| compound | space group | system | theory | remark | result |
|---|---|---|---|---|---|
| zinc-blende ZnSe | - | vacancy–hydrogen defect pair (V(Se)–H(i)), charge -1, atom: Se with 4 Zn at 2.43 to 2.86 Å, 3.7 Å from the defect | PBEsol ΔSCF on r2SCAN geometries | such values missed their lab check, which had only other elements | Se 3d BE shift vs. pristine crystal -0.50 eV |
| monoclinic HfO2 | P21/c | Ba on Hf's site next to interstitial H, net spin 1 μB at charge 0 and 0 μB at charge -1, in a metastable form at charge -1 | DFT-HSE06 | one charge is never the lowest (negative U); such values missed their lab check | emission bandwidth at 0 K for electron capture by a center of charge 0 0.55 eV |
| RuO4* → RuO3* + O* on H-precovered, Al-terminated RuAl(100) (16.7 H/nm²) | - | in-plane cell area 1.07 nm² | rev-vdW-DF2 | the saddle has no imaginary mode on a rigid slab; the surface itself rearranges; the layer rearranges into a higher form than its reference, and a lower one may exist | d(Ru–O) at the transition state for the bond being cleaved 2.76 Å; total net Bader charge of the adsorbed species in the TS geometry -5.48 e; E_ZPE(TS) − E_ZPE(IS) -0.03 eV |
| VN | P-6m2 | vacancy-mediated zinc diffusion, occupying the V lattice site, associated with a missing V atom | PBEsol on r2SCAN geometries | not checked against measurements; a structure wasn't relaxed in its final electronic state | solute–vacancy binding enthalpy at 0 K (positive when the pair is bound) 0.52 eV |
| 4H-SiC | P63mc | Ga on Si's site next to O on C's site, 4H polytype, charge 0, spin 1/2, on the hexagonal site of Si and the quasi-cubic site of C, about C1 symmetry, nucleus: C with 4 Si at 1.88 to 1.89 Å, 4.6 Å from the atom with the most spin | DD-PBE0 on HSE06 geometries | - | carbon-13 contact hyperfine coupling 29.2 MHz; axial component b of the carbon-13 hyperfine tensor (A∥ = a + 2b) 1.09 MHz; spin density integrated over the atom's Voronoi cell 0.014 electrons |
| gas-phase dissociation Pd(OH)(hfac) → Pd(hfac) + OH | - | hfac: hexafluoroacetylacetonato | r2SCAN-D4//ωB97X-D3(BJ) | not checked against measurements | BDE at 0 K 2.59 eV |
| SiO2 on diamond(111) | - | Si atom (bonded to 4 O at 1.61 to 1.62 Å; 4.5 Å into the amorphous SiO2 from the interface) in a stack | PBEsol ΔSCF on HSE06 geometries | atoms' shifts narrowly missed their lab check; one small model of the interface; the frozen core made Si's shifts 12% too large in test molecules | silicon 2p binding energy minus its average over the interior of the amorphous SiO2 layer 0.00 eV; initial-state component of the silicon 2p chemical shift from the mean peak position inside the amorphous SiO2 0.00 eV; Si 2p binding-energy shift due to final-state effects (reference: average line inside the amorphous SiO2 film) 0.00 eV |
| Al6Re | Cmcm | interstitial rhenium (Re(i)) | r2SCAN + transition-state theory with r2SCAN vibrations | this method missed its lab check on diffusion in compounds; a lower path may exist | log₁₀ of the defect's own diffusivity parallel to b (cm²/s, not multiplied by defect concentration) at 300 °C -15.4 |
| a-InGaO (In:Ga = 3:1) | - | In atom (bonded to 5 O; to 6 O without the defect; 2.77 Å from the defect) at an O vacancy holding one H (charge +1; as H on metal; the missing O was bonded to 4 In; nearest metals In at 1.9 Å, In at 2.3 Å, In at 2.6 Å, In at 2.8 Å and In at 3.3 Å) | DFT-r2SCAN | not checked against measurements; a learned potential made the glass; without the cell's charged background, about 0.2 eV higher per unit of positive charge; with the core hole its sign may differ | initial-state indium 1s core-electron binding energy minus its mean value in the film without defects 0.47 eV; defect-induced initial-state shift in the In 1s binding energy of the same atom 0.07 eV |
| a-GaZnO (Ga:Zn = 1:2) | - | O atom (of a hydroxyl; neighbours Zn at 1.97 Å (which has 4 O), Zn at 2.07 Å (4 O), Zn at 2.08 Å (4 O); H at 0.973 Å; 0.97 Å from the defect) at interstitial H (charge +1; as a hydroxyl; nearest metals Zn at 2.5 Å, Zn at 2.5 Å, Zn at 2.5 Å, Zn at 2.8 Å and Zn at 2.8 Å) | LAK ΔSCF on r2SCAN geometries | a learned potential made the glass; without the cell's charged background, about 0.2 eV higher per unit of positive charge | O 1s chemical shift in binding energy, referenced to the average of all O sites in the defect-free film 2.43 eV |
| polar orthorhombic (Pca21) ZrO2 | - | clamped to the polar phase's (011) plane at 0% biaxial strain, in its own lowest orientation | DFT-PBEsol | not checked against measurements | relative energy with respect to the ferroelectric Pca2_1 film 0.0 meV per formula unit |
| a-Zn2SiO4 | - | reaction Zn-O + H2 → Zn-H + H-O of one molecule with one Zn-O bond, one scissile bond of 3.36 Å picked for a low-energy TS, attacked Zn centre bearing 3 O, departing O bearing 1 Si and 2 Zn at 65°, 113° and 139° to the scissile bond | r2SCAN on r2SCAN+rVV10 geometries | barely checked against measurements; a learned potential made the glass; other bonds change too; probably about 0.2 eV too low, to judge by coupled cluster on molecules; the search is unsure in glasses with a metal; reducing the cations instead may be far more favourable; the attacked bond doesn't fully break; a higher saddle may lie on the way; counted from a lower form of the glass | saddle-point energy (isolated molecule + pristine glass taken as zero) 0.12 eV |
| Si | Fd-3m | interstitial Ni at the Frank partial of vacancy type, Burgers vector 1/3⟨111⟩, line along ⟨110⟩, fault plane (111), core structure: 5/7 ring, with every atom fourfold, one defect per 15.4 Å of line | HSE06 on r2SCAN geometries | the same calculation in r2SCAN missed its lab check | defect–dislocation interaction energy, attraction counted as positive, Fermi energy 0.17 eV above the valence band edge 0.66 eV; defect–dislocation interaction energy, attraction counted as positive, Fermi energy 0.92 eV above the valence band edge 0.66 eV |
| a-InGaZnO (In:Ga:Zn = 2:1:3) | - | In atom (with a share of the trapped electrons; neighbours O at 2.12, 2.14, 2.14 and 2.25 Å; nearest metal In at 3.18 Å; 2.01 Å from the defect) at an O vacancy (charge 0; the missing O was bonded to 3 In; nearest metals In at 1.9 Å, In at 2.0 Å, In at 2.6 Å, Ga at 2.7 Å and Ga at 3.2 Å) | HSE06 on r2SCAN geometries | such values missed their lab check, which had only other elements; a learned potential made the glass; the sign means little, as η is near 1 | indium-115 quadrupolar coupling C_Q 82 MHz; asymmetry parameter η of the electric field gradient tensor 0.82 |
| Si(OEt)4 adsorbed on GaN(0001), with NH2 on three in four of the top Ga atoms and NH3 on the rest | - | coverage 0.95 per nm², intact | RPBE-D3//r2SCAN+rVV10 | not checked against measurements; the slab has an unscreened polarization field | E_slab+ads − E_slab − E_ads,free -0.85 eV |
| a-InGaZnO (In:Ga:Zn = 1:1:2) | - | O atom (of those within 4 Å) whose 1s level changes most at an O vacancy holding one H (charge -1; with two electrons trapped on metals) | DFT-r2SCAN | such values missed their lab check; a learned potential made the glass; most sites may ionize in a larger cell; some sites include a lasting rearrangement of the glass; most sites are probably less stable than at charge +1 | 29-site mean of the magnitude of C_Q = eQV_zz/h for O-17 3.54 MHz; minimum absolute nuclear quadrupole coupling constant C_Q of oxygen-17 among 29 sites 1.13 MHz; maximum absolute nuclear quadrupole coupling constant C_Q of oxygen-17 among 29 sites 5.41 MHz; SD (1σ) of abs(C_Q) for ¹⁷O over 29 sites 1.24 MHz; mean abs(C_Q) of ¹⁷O bonded to 1 Ga and 2 Zn (3 sites) 3.92 MHz; mean abs(C_Q) of ¹⁷O bonded to 1 Ga and 3 Zn (3 sites) 2.76 MHz |
| Σ83 (735)[11-2] symmetric tilt grain boundary in rock-salt ZrN | - | - | r2SCAN + Landauer transport | this method missed its lab check on pure metals' clean boundaries; may not be converged | resistance–area product (RA) 1.29 fΩ m²; mean reflection coefficient for electrons 59.8 %; ballistic Landauer conductance per unit area 0.4618 ×10¹⁵ S/m² |
| 2H-WSe2 | - | oxygen–vacancy defect pair (O(Se)–V(Se)), 2H polytype, at the measured lattice, charge -1, Cs but nearly C3v symmetry, atom: the defect's O, with 3 W as neighbours | DFT-r2SCAN | - | on-site force constant along the stiffest axis (all other atoms fixed) 17.5 eV/Å²; self-force constant along the middle principal axis with the rest of the lattice frozen 13.7 eV/Å²; self-force constant along the softest principal axis with the rest of the lattice frozen 12.9 eV/Å² |
| a-GaZnO (Ga:Zn = 1:1) | - | Zn atom (bonded to 4 O; to 3 O without the defect; 2.95 Å from the defect) at an O vacancy holding one H (charge +1; as H on metal; the missing O was bonded to 2 Ga and 1 Zn; nearest metals Ga at 1.8 Å, Ga at 2.7 Å, Zn at 3.0 Å, Zn at 3.5 Å and Ga at 3.6 Å) | DFT-r2SCAN | not checked against measurements; a learned potential made the glass; without the cell's charged background, about 0.2 eV higher per unit of positive charge; with the core hole its sign may differ | initial-state zinc 1s core-electron binding energy minus its mean value in the film without defects 0.64 eV; defect-induced initial-state shift in the Zn 1s binding energy of the same atom -0.05 eV |
| cubic BN (F-43m) with Se on 1.56% of the N sites (1.3×10²¹ cm⁻³) | - | periodic array of neutral dopants, at the undoped r2SCAN lattice | DFT-r2SCAN | the same calculation in HSE06 missed its lab check | spin–orbit coupling (SOC) correction to the optical mass for rigid-band filling of the pure host to the same electron density 0.0 % |
| orthorhombic Sb2Se3 | Pnma | Ca on Sb's site, on the 4c site with 6 Se neighbours at a mean 2.95 Å | DD-RSH-CAM | - | nearest-neighbour Ca–Se distance, charge state +1 2.93 Å; displacement of Ca from the lattice site in charge state +1 0.68 Å; nearest-neighbour Ca–Se distance, charge state -1 2.92 Å; displacement of Ca from the lattice site in charge state -1 0.32 Å |
| a-InZnO (In:Zn = 1:1) | - | Zn atom (bonded to 4 O; 3.14 Å from the defect) at interstitial H (charge -1; as H on metal; nearest metals Zn at 1.7 Å, Zn at 1.8 Å, Zn at 2.8 Å, Zn at 3.1 Å and In at 3.5 Å) | DFT-r2SCAN | not checked against measurements; a learned potential made the glass; usually not the lowest form at this charge; without the cell's charged background, about 0.2 eV higher per unit of positive charge; with the core hole its sign may differ | initial-state zinc 1s core-electron binding energy minus its mean value in the film without defects 0.12 eV; defect-induced initial-state shift in the Zn 1s binding energy of the same atom -0.05 eV |
| RhF6 + SiH3N(CH3)2 → Rh(N(CH3)2)F5 + SiH3F (ligand exchange, gas phase) | - | - | PBE0-D3(BJ)//ωB97X-D3(BJ) | not checked against measurements; spin-contaminated | reaction enthalpy ΔH_r (298 K) -342.7 kJ/mol |
| SiH2I2* → SiHI2* + H* step on a NiSi(111) slab with Ni/Si termination and 0.6 iPr-dad per nm² already adsorbed | - | 1.54 nm² cell, iPr-dad: 1,4-diisopropyl-1,4-diazabutadiene | harmonic transition-state theory on rev-vdW-DF2 | this method missed its lab check on clean surfaces' barriers; an adsorbed state may be short-lived; a lower path, on which other bonds change too, may exist; further bonds break past the saddle | log10 of the forward rate constant in s⁻¹ at 200 °C 1.3; log10 of the forward rate constant in s⁻¹ at 300 °C 3.4; log10 of the forward rate constant in s⁻¹ at 400 °C 4.8 |